DFT results

ZrO2:(Ta,N) in the polar Pca2₁ phase, 6.25% cation-site Ta and 3.12% anion-site N, stress-free, one quasi-random Zr30Ta2O62N2 cell, uniform polarization reversal through the tetragonal structure; r2SCAN+rVV10; mean anion displacement relative to the cations: 0.568 Å; path-averaged effective charge of an anion: -1.97 e
reaction Ru(acac)2(CO)2* → Ru(acac)2(CO)* + CO* on Al-terminated RuAl(100) precovered with 14.9 Al per nm², 1.61 nm² cell, acac: acetylacetonate; RPBE//rev-vdW-DF2 (remark: the program warned about an electronic state; an adsorbed state may be short-lived; the layer is metastable; the reactant is unbound in this method, so this means little); intrinsic activation energy of the surface step, from the adsorbed reactant: 0.86 eV
Cu on Si's site near the interface of pseudomorphic Si0.75Ge0.25 on Si(001), 2.0 Å into the Si0.75Ge0.25 from interface 1, at a site bonded to 4 Si; HSE06 (remark: one site in one model; this method missed its lab check); isotropic hyperfine coupling constant A_iso of the 63Cu nucleus with the most spin density, charge state 0: -56.5 MHz
heavily magnesium-doped BAs (F-43m, 2.3×10²¹ dopant atoms/cm³ on 6.25% of the boron sites), periodic array of neutral dopants, at the undoped r2SCAN lattice, no spin-orbit coupling; TASK on r2SCAN geometries (remark: the same calculation in HSE06 missed its lab check); calculated ΔE_g (undoped host, same hole density, jellium background): 0.039 eV; conductivity effective mass of the undoped host with an equal hole concentration in jellium: 0.343 m_e; unscreened plasmon energy of the undoped host at matched hole density in a homogeneous neutralizing background: 3.03 eV
initially bare α-Al2O3(0001), then modified (added HCl: 0.7 per nm²), recoil ejection of Cl from the surface, kick along the outward normal to the Cl atom, which has 1 Cl-Al bond to the surface and is outermost, 1.37 nm² cell at 0 K; r2SCAN molecular dynamics (remark: not checked against measurements; it probably comes clear as an ion, and the cost of making it neutral is counted); estimated outward kinetic energy of the ejected Cl atom after a recoil of 6.718 eV: 0.15 eV
amorphous In-Ga oxide (In:Ga = 1:1), Ga atom (bonded to 4 O at 1.85 to 1.90 Å) (the higher in coupling of 2 such), defect-free, quenched sample 7; r2SCAN (remark: such values missed their lab check; a learned potential made the glass); ⁷¹Ga quadrupolar coupling constant C_Q: 15.4 MHz; η_Q: 0.32
shorted FeCAP made of (001)-oriented Pca21 Hf0.5Zr0.5O2 and Mo(110) electrodes, 8 cation planes thick, ordered alloy, bcc Mo strained to fit the film, abrupt single-domain model, polarization counted from cubic fluorite, with 1/2 O removed for each outermost cation at its top interface, polarized away from the top interface; RPBE on r2SCAN+rVV10 geometries (remark: not checked against measurements); out-of-plane electric field in the film (negative when opposite to the polarization): 0.6 MV/cm
clean hexagonal La2O3(0001), O atom (bonded to C, and to La of the surface; accepting an H bond from O) of intact adsorbed acetylacetone (enol), coverage 0.83 per nm²; HSE06 ΔSCF on r2SCAN+rVV10 geometries (remark: its lab check passed, but had no case like this; the substrate's O line converged slowly; at best metastable, as a reacted form is lower; a little less sure, as it converged slowly); XPS chemical shift of O 1s from the substrate component: 2.25 eV
monoclinic zirconium dioxide, Mg(Zr)-N(O) pair, charge +2, spin 1/2, on the O site with 3 Zr at a mean 2.09 Å, about C1 symmetry, nucleus: Mg with 4 O at 1.94 to 2.03 Å and 1 N at 2.03 Å, part of the defect, 2.03 Å from the atom with the most spin; r2SCAN on HSE06 geometries (remark: the isotropic part lacks core polarization); ²⁵Mg isotropic hyperfine coupling constant: -11.0 MHz; axial component b of the ²⁵Mg hyperfine tensor (A_∥ = A_iso + 2b): -1.48 MHz
adsorbate-free Cu (100) facet, N atom (in H8NSi3; bonded to 3 Si, and to Cu of the surface) of reacted trisilylamine (split into H8NSi3 (on Cu) and H (on Cu)), coverage 0.99 per nm²; PBEsol ΔSCF on r2SCAN+rVV10 geometries (remark: its lab check passed, but had no case like this; other products may be lower); BE(N 1s) relative to the Fermi edge with single-line experimental calibration: 397.98 eV
wurtzite gallium(III) nitride (P63mc), In(Ga)-V(Ga) pair, net spin 2 μB at charge -1 and 1 μB at charge -2, in a metastable form at charge -2; HISS (remark: this method missed its lab check); (-/2-) thermodynamic transition level above the valence band edge: 2.30 eV; (-/2-) thermodynamic transition level below the conduction band edge: 1.76 eV
β-silicon nitride (P63/m), B(Si)-P(Si) pair, charge +1, C1 symmetry, local vibrational mode: the highest of 2 found about its light atoms, in a phonon gap; r2SCAN (remark: the defect has a further local mode, which wasn't calculated); mode kinetic energy fraction on N at 1.67 Å from the defect P atom (higher value of 2 such neighbors): 0.29; squared amplitude of the normalised mass-weighted eigenvector on one N atom at a distance of 1.66 Å from the defect P: 0.15; fraction of the mode's kinetic energy localized on the defect's P atom: 0.09; squared amplitude of the normalised mass-weighted eigenvector on one N atom at a distance of 1.68 Å from the defect B: 0.05; squared amplitude of the normalised mass-weighted eigenvector on one N atom at a distance of 1.57 Å from the defect B: 0.04; mode kinetic energy fraction on N at 1.67 Å from the defect P atom (lower value of 2 such neighbors): 0.02
monoclinic hafnia, point defect Cd(Hf), charge -1, spin 1/2, about C1 symmetry, nucleus: Hf with 7 O at 2.04 to 2.25 Å, 2.13 Å from the atom with the most spin; r2SCAN on HSE06 geometries (remark: this charge is never the stable one); integrated spin magnetization in the atom's Voronoi volume: -0.009 electrons
the gas-phase dissociative electron attachment e⁻ + CoCp(CO)(NMe3) → CoCp(CO)⁻ + NMe3; B2GP-PLYP-D3(BJ)//ωB97X-D3(BJ) (remark: not checked against measurements; a ground state's spin is unsure; spin-contaminated); thermodynamic threshold (T = 0 K): -0.37 eV
amorphous In-Ga-Zn oxide (In:Ga:Zn = 1:4:1), O atom (bonded to 2 Ga and 1 Zn; 2.50 Å from the defect) at interstitial H (charge +1; as a hydroxyl; nearest metals Ga at 2.3 Å, In at 2.8 Å, Ga at 3.0 Å, Zn at 3.1 Å and Ga at 3.2 Å); HSE06 on r2SCAN geometries (remark: such values missed their lab check; a learned potential made the glass; includes a lasting rearrangement of the glass); ¹⁷O quadrupolar coupling constant C_Q: 6.14 MHz
3C-silicon carbide (F-43m), point defect B(C), net spin 2 μB at charge +1 and 1 μB at charge 0; DD-r2SCAN (remark: such values missed their lab check); E_em for electron capture at q = +1 (vertical, if radiative): 1.91 eV; E_abs for electron photoemission to the conduction band from q = 0 (vertical): 2.60 eV; vertical optical ionization energy, hole to the valence band, initial charge state +1: 0.70 eV